First-principles data

Ge vacancy near the SiO2/Ge(001) interface, 0.8 Å into the Ge from interface 1, at a site bonded to 2 Ge + 2 O by TASK (remark: one site in one model; shallow levels aren't counted; the defect moves or rebonds away from this site; includes a wider rearrangement of the stack; the carrier is trapped on other atoms nearby) => stable charge state q for E_F = E_V (Ge) 0.00 e, stable charge state with the Fermi level at the conduction band minimum of Ge -3 e